compound & space group & method & result \\
\hline
Nb$_{2}$Fe$_{6}$B & I4/mmm, #139 & r2SCAN & n(Nb 4d) per atom summed over filled states 4.4; Nb 4d-band center vs. E$_{F}$ (occupied states) -2.56 eV; n(Fe 3d) per atom summed over filled states 6.8; Fe 3d-band center vs. E$_{F}$ (occupied states) -2.36 eV; n(B 2p) per atom summed over filled states 2.8; B 2p-band center vs. E$_{F}$ (occupied states) -4.35 eV \\
Li$_{4}$RhO$_{4}$ & P$\bar{1}$, #2 & r2SCAN & n(Rh 4d) per atom summed over filled states 7.0; DOS-weighted average of E − E$_{VBM}$ over occupied Rh 4d states -3.37 eV; n(O 2p) per atom summed over filled states 5.2; DOS-weighted average of E − E$_{VBM}$ over occupied O 2p states -3.26 eV \\
Na3Ce2CrS6 & C2/m & r2SCAN & n(Ce 5d) per atom summed over filled states 1.7; n(Ce 4f) per atom summed over filled states 1.2; Ce 4f-band center vs. E$_{F}$ (occupied states) -0.43 eV; n(Cr 3d) per atom summed over filled states 4.6; Cr 3d-band center vs. E$_{F}$ (occupied states) -3.42 eV; n(S 3p) per atom summed over filled states 4.8 \\
SrMo(PO$_{4}$)$_{2}$ & P$\bar{1}$, #2 & r2SCAN+U & n(Mo 4d) per atom summed over filled states 3.7; DOS-weighted average of E − E$_{VBM}$ over occupied Mo 4d states -3.41 eV; n(P 3p) per atom summed over filled states 1.0; DOS-weighted average of E − E$_{VBM}$ over occupied P 3p states -5.49 eV; n(O 2p) per atom summed over filled states 5.0; DOS-weighted average of E − E$_{VBM}$ over occupied O 2p states -3.31 eV \\